Computed values

Formula  Space group  System  Functional  Remark  Result
amorphous InGaZnO_x (In/Ga/Zn molar ratio 1/3/6)  -  Ga atom (bonded to 4 O; 3.85 Å from the defect) at an O vacancy holding one H (charge -1; as H on metal; the missing O was bonded to 2 In, 1 Ga and 1 Zn; nearest metals In at 2.0 Å, Zn at 2.0 Å, Ga at 2.5 Å, In at 2.6 Å and Zn at 3.1 Å)  HSE06 on r2SCAN geometries  such values missed their lab check; a learned potential made the glass; the structure isn't a minimum in HSE06; metals trap two of the electrons, and in HSE06 such forms are almost never as stable as charge +1; includes a lasting rearrangement of the glass  NQCC C_Q for Ga-71 17.9 MHz
out-diffusion of hydrogen at the (111) face of rhodium  -  weakest-bound of 8 H adatoms per supercell (14.2 atoms/nm²), from its preferred site 2.15 to 4.3 Å below the surface to its preferred subsurface site in the top 2.15 Å, others still adsorbed  BEEF-vdW on rescaled rev-vdW-DF2 geometries  not checked against measurements  effective barrier for the overall process, ZPE not included 0.38 eV
layered hexagonal GaN doped with 16.7 cat% Gd, held flat  -  in-plane cell vectors of the wurtzite phase's (0001) plane scaled by +1% biaxial strain, one special quasi-random Ga40Gd8N48 cell  HSE06 on r2SCAN+rVV10 geometries  this method missed its lab check; 4f levels left out  theoretical energy band gap (counting any defect levels) 2.7 eV
the reaction CH3CHCH* → CH3CCH* + H* on Al/Ni-terminated NiAl(110)  -  -  harmonic transition-state theory on rev-vdW-DF2  this method missed its lab check on barriers  log10 of the rate constant of the forward reaction in s⁻¹ at 200 °C 6.8; log10 of the rate constant of the forward reaction in s⁻¹ at 300 °C 7.9; log10 of the rate constant of the forward reaction in s⁻¹ at 400 °C 8.6; base-10 logarithm of the per-site reverse rate constant in s⁻¹ at 300 °C and unit coverages 4.3
Mo  Im-3m  Ti on Mo's site at the 1/2⟨111⟩ edge dislocation, Burgers vector 1/2⟨111⟩, line along ⟨112⟩, glide plane (110), one defect per 7.7 Å of line  DFT (PBEsol)  -  nearest-neighbor distance of Ti at the dislocation core 2.68 angstrom; q_Löwdin(Ti) at the dislocation core 0.34 e; separation between the most favourable binding site and the centre of the dislocation core 1.7 angstrom; excess Voronoi volume of its most stable site in the clean dislocation core 15.5 %
amorphous HfO2 surface with an OH density of 6.7 nm⁻²  -  reaction O-H* + Hf(NMe2)4 → O-Hf(NMe2)3* + HNMe2 (Hf(NMe2)4 = tetrakis(dimethylamido)hafnium) at a full inhibitor layer of (dimethylamino)trimethylsilane (bound by SiMe3(NMe2) + H* → SiC3H9* + C2H7N; 2.5 per nm²), less one molecule per cell,, simulation cell cross-section 1.19 nm²  r2SCAN+rVV10  not checked against measurements; one patch of a glass that a learned potential made  energy of the adsorbed products relative to the separated reactants -1.57 eV; ΔE_rxn (separated reactants → separated products) -1.46 eV
gaseous ZrCl2(OtBu)  -  name: (tert-butoxo)dichlorozirconium  ωB97X-D3(BJ)  -  q_Hirshfeld(Zr) 0.58 e; q_Hirshfeld per Cl atom -0.24 e; Hirshfeld charge on the tert-butoxide ligand -0.11 e; unpaired spin population on zirconium from Hirshfeld analysis 0.95; Hirshfeld spin population ρ_spin of each Cl 0.01; tert-butoxo ligand spin population (Hirshfeld analysis) 0.01
gas-phase dissociation SiCl3(acac) → SiCl2(acac) + Cl  -  acac: acetylacetonato  B2GP-PLYP-D3(BJ)//ωB97X-D3(BJ)  not checked against measurements  bond dissociation energy D_0 2.88 eV